Task: estimate the HSE06 result for the (11-20) surface of RbBiF6 (R-3) (7.8 Å film).
Answer: calculated band gap 5.5 eV

Task: estimate the PBEsol result for a neutral P_Al center (site 2 of 3) in GaAl3PSb3 (R3m) (32-atom cell, from the pure elements).
Answer: formation energy 1.6 eV

Task: estimate the PBEsol result for a (110)-oriented surface of YTi2Rh3 (P4/mmm) (8.7 Å film).
Answer: density of states within about 0.2 eV of the Fermi level 0.798 states/eV per atom

Task: estimate the LDA+SOC result for HfGaS (P4/nmm).
Answer: density of states within about 0.4 eV of the Fermi level 0.386 states/eV per atom

Q: What does r2SCAN+SOC give for the (101) surface of Sc3Au2Cu (P4/mmm) (12.6 Å film)?
A: The density of states within about 0.2 eV of the Fermi level is 0.601 states/eV per atom.

Q: What does r2SCAN+D3(BJ)-ATM give for CdHg2Se2Te (Cmc21) (remark: doubtful: it includes the strain energy of another functional's geometry)?
A: The formation energy is -0.4 eV per atom.

Q: What does LDA give for a sheet of BSe (R-3m) (1 layer)?
A: The cleavage energy is 0.1 J/m².

Q: What does PBEsol give for the (100) surface of BaVAs2O8 (C2/m) (8.2 Å film)?
A: The largest spin moment on one atom is 0.220 μB.

Q: What does PBEsol give for a neutral V_In center (10-fold site) in Pd11Au4In9 (Cmmm) (48-atom cell)?
A: The density of states within about 0.4 eV of the Fermi level is 0.378 states/eV per atom.

Q: What does PBEsol+D3(BJ) give for Ba4SiGe3N8 (P-4) (remark: doubtful: it includes the strain energy of another functional's geometry)?
A: The energy of mixing from BaSiN2 and BaGeN2 in the I-42d structure is 9.875 meV/atom.

Task: estimate the N12 result for a Na_W center (11-fold site) in WAl4 (Cm) (1 in 6) (remark: doubtful: it includes the strain energy of another functional's geometry).
Answer: substitution energy 2.6 eV

Q: What does r2SCAN give for a neutral V_Te center in a sheet of GeTiTe3 (30-atom cell, from the pure elements) (remark: doubtful: the cells may be in different spin or electronic states, so their differences needn't come from the stated change)?
A: The formation energy is 0.8 eV.

Task: estimate the MGGAC result for a film with its surfaces parallel to the (001) planes of RhPt2Bi4 (about 12 Å thick (on the ordered crystal's own axes), with Sn for the outermost Bi).
Answer: work function 4.7 eV

Q: What does HSEsol give for Ti2WMoTe8 (P-6m2)?
A: The density of states within about 0.4 eV of the Fermi level is 0.156 states/eV per atom.

Q: What does HSE06 give for Ba3La3AsP2Se3 (Cm)?
A: The mean distance from P to its 6 nearest neighbours is 3.121 Å and the mean distance from As to its 6 nearest neighbours is 3.157 Å.

Task: estimate the r2SCAN result for the (110) surface of BiTeS (C2/m) (16.4 Å film).
Answer: calculated band gap 0.0 eV